Computed values

## MgAsP in C222, orthorhombic, +2.25% shear strain between [001] and [010]
r2SCAN+rVV10 results
median of the optical transition energies: 4.325 eV
strain energy per atom: 1.096 meV/atom
shearing stress (τ): 0.690 GPa

## Ca2LaAg2Al7 in R-3m, rhombohedral
HSE06 hybrid DFT results
theoretical energy gap: 0.00 eV

## MnCoTiSi2 in I-4m2
r2SCAN meta-GGA results
remark: doubtful
lowest Γ-point phonon frequency excluding acoustic modes (imaginary reported as negative): 159.7 cm-1

## Ru5Pt4 in I4/mmm, tetragonal
DFT (PBEsol) results
mean density of states in a window of roughly ±0.2 eV centred on EF: 0.875 states/eV per atom

## BaVO2H in P4/mmm, tetragonal
SCAN+rVV10 results
mean density of states in a window of roughly ±0.2 eV centred on EF: 0.297 states/eV per atom
spin polarisation of the electronic states near the Fermi level: 100 %
largest on-site spin moment: 1.807 Bohr magnetons

## SrTa2O6 in P-31m, trigonal, -1.2% biaxial strain in the (10-10) plane
MS0 results
strain energy per atom: 2.446 meV/atom
mean biaxial stress (tension positive): -1.987 GPa

## Au5Pd in P4/mmm, tetragonal
HISS results
mean atomic volume: 17.1 Å3/atom

## Hf5Pt4Au in P4/mmm, tetragonal
PET-OMat-S (machine-learned potential) results
ΔEf: -0.87 eV/atom

## CrBiS2 in R-3m, rhombohedral
DFT (PBEsol) results
mean density of states in a window of roughly ±0.4 eV centred on EF: 0.244 states/eV per atom
largest on-site spin moment: 2.673 Bohr magnetons

## CuV2O6 in P-1, triclinic
r2SCAN meta-GGA results
mean atomic volume: 12.3 Å3/atom

## C18H4F4N4Te4 in P-1
r2SCAN+D3(BJ) results
mean atomic volume: 13.9 Å3/atom

## V9Se8 in P1, triclinic
PET-OMAD-S (machine-learned potential) results
K0: 99 GPa

## RuNiAl2 in P4/mmm, tetragonal
HSE06 hybrid DFT results
mean atomic volume: 12.5 Å3/atom

## Pd5Hg in C2/m, monoclinic
DFT (PBEsol) results
remark: without LO-TO splitting
top zone-centre optical mode: 213 cm-1

## C22H18O2 in P-1, triclinic
HSE06+D3(BJ) results
theoretical lowest direct bandgap: 3.091 eV

## La2FeIn in P4/mmm, tetragonal
DFT (PBEsol) results
mean density of states in a window of roughly ±0.2 eV centred on EF: 1.209 states/eV per atom
average electron speed at the Fermi level: 2.743 10⁵ m/s
spin polarisation of the electronic states near the Fermi level: -41.11 %
largest on-site spin moment: 1.510 Bohr magnetons

## Hg4SSeTe2 in I-4, +0.8% biaxial strain in the (100) plane
DFT (PBEsol) results
mean atomic volume: 30.8 Å3/atom

## IrPt4Al5 in P4/mmm
r2SCAN meta-GGA results
D_calc: 12.93 g/cm^3
average nearest-neighbor distance: 2.644 Å
length of lattice vector a: 2.933 Å
c: 16.54 Å
⟨d⟩ from the Pt site to its 8 NNs: 2.665 Å

## LiGaCl3Br in P1, triclinic
PBEsol+D3(BJ) results
theoretical energy gap: 4.23 eV

## MgAgCl3 in R-3
HSE06 hybrid DFT results
theoretical lowest direct bandgap: 4.660 eV

## Ni4Cu5Al3 in P3m1, trigonal
SOGGA results
mean density of states in a window of roughly ±0.4 eV centred on EF: 0.479 states/eV per atom

## Pb4GeSe5 in I4
PET-MAD-S 1.6 (machine-learned potential) results
lowest Γ-point phonon frequency excluding acoustic modes (imaginary reported as negative): -45.68 cm-1

## YMnC2 in Cmcm, spins 90° spiral
HSE06 hybrid DFT results
remark: doubtful: it includes the strain energy of another functional's geometry
energy relative to the solution from a ferromagnetic initial guess: 168.5 meV per Mn atom

## ScPt2Ga7 in I4/mmm, tetragonal, +1.2% biaxial strain in the (110) plane
r2SCAN meta-GGA results
remark: doubtful
strain energy per atom: 2.244 meV/atom

## Sc4ZrAg in P4/mmm
DFT (PBEsol) results
K0: 68 GPa

## Rb2LiNiF6 in Fm-3m, cubic, spins alternating (111) planes
r2SCAN-L results
mean density of states in a window of roughly ±0.4 eV centred on EF: 0.273 states/eV per atom
largest on-site spin moment: 0.884 Bohr magnetons

## WTi2O6 in C2
HSE06 hybrid DFT results
mean density of states in a window of roughly ±0.2 eV centred on EF: 0.114 states/eV per atom
spin polarisation of the electronic states near the Fermi level: 99.89 %
largest on-site spin moment: 0.592 Bohr magnetons

## Pb2NbO4 in I4/mmm, tetragonal
MACE-MPA-0 (machine-learned potential) results
mean atomic volume: 15.8 Å3/atom

## RbAu2PSe4 in I222, +1.5% biaxial strain in the (001) plane
r2SCAN+SOC results
conduction-band effective mass: 0.80 m_e

## Sc3CrN4 in P2/c, monoclinic, on the lattice of Sc3MoN4
r2SCAN meta-GGA results
average nearest-neighbor distance: 2.183 Å
⟨d⟩ from the Cr site to its 6 NNs: 2.175 Å

## Hf3NbN in Pm-3m, cubic
DFT (PBEsol) results
Voigt-Reuss-Hill Poisson ratio ν_VRH: 0.269
aggregate compressional wave velocity VP: 4.938 km s⁻¹
transverse acoustic velocity vT in polycrystalline form: 2.775 km s⁻¹
Debye temperature from elastic constants: 357.0 K

## Co2FeSi in Pm-3m, cubic
SevenNet-l3i5 (machine-learned potential) results
highest Γ-point phonon frequency of the simulation cell: 255.1 cm-1
relative energy E_rel (reference: Fm-3m ordering): 38.74 meV/atom